Calculated properties

Crystal & Symmetry & Case & Theory & Result & experiment \\
\hline
Bi$_2$O$_8$TiW & C2 & neutral O monovacancy (V$_{O}$) (site 3 of 4), calculated in a cell of 24 atoms & LDA & computed maximum bandgap in the neighbourhood of the Fermi energy 1.259 eV; computed electronic gap between occupied and empty levels 0.834 eV & - \\
Sc2GaIn3N6 & C2/m & - & PBEsol & average electron effective mass 0.21 m0 & - \\
GaInTe$_2$ & P$\bar{6}$m2 & neutral In monovacancy (V$_{In}$), relative to the pure elements, supercell of 32 atoms & PET-OMat-S+D3(BJ) (machine-learned potential) & formation enthalpy 1.87 eV & - \\
GaInO$_3$ & R3c & - & r2SCAN+D4 & computed energy band gap 2.09 eV & GaInO3 (β-Ga2O3 type, C2/m): band gap 3.3 eV (approximate) \\
InN$_4$ScY$_2$ & R3m & - & PET-MAD-S 1.6+D3(BJ) (machine-learned potential) & ΔH$_f$ -1.59 eV atom⁻¹ & - \\
Bi$_2$InSbTe$_6$ & - & Bi-site Pb (Pb$_{Bi}$) (site 1 of 2) in a sheet, 1 out of 4 & HSE03 & computed electronic gap between occupied and empty levels 0.000 eV & - \\
Cl$_6$Mg$_2$Zn & C2/m & - & PBE+D3(BJ) & mean interlayer distance 5.847 Å & - \\
InGaN2 & P3m1 & (11-20) surface, 10.1 Å film & revPBE+D3(BJ) & conduction band minimum below the vacuum level 4.40 eV & - \\